{"formula": "Ca4MgAg", "sg": "P4/mmm", "xc": "hybrid DFT (HSE06)", "density of states within about 0.2 eV of the Fermi energy [states/eV per atom]": 0.782}